r²SCAN+D4 predicts that the In<sub>3</sub>P<sub>2</sub>As(100) surface (space group Imm2) (4.2 Å thick layer) has a calculated bandgap energy of 2.01 eV. PBE gives Bi<sub>2</sub>TaNb<sub>3</sub>Ge<sub>4</sub>Sb<sub>2</sub> (space group I4mm) (remark: doubtful: it includes the strain energy of another functional's geometry) a mixing enthalpy with respect to P4mm BiNb<sub>2</sub>Ge<sub>2</sub>Sb and P4mm BiTa<sub>2</sub>Ge<sub>2</sub>Sb of -2.758 meV atom⁻¹.